Computed values

[r²SCAN] H-type La2Si2O7 (remark: without LO-TO splitting): highest optical phonon frequency at Γ = 1031 cm^-1
[GGA-PBEsol] post-perovskite Al2O3: formation energy from the elements = -2.88 eV/atom; vs lab value: Al2O3 (phase not stated): formation enthalpy = -1676 kJ/mol (298.15 K)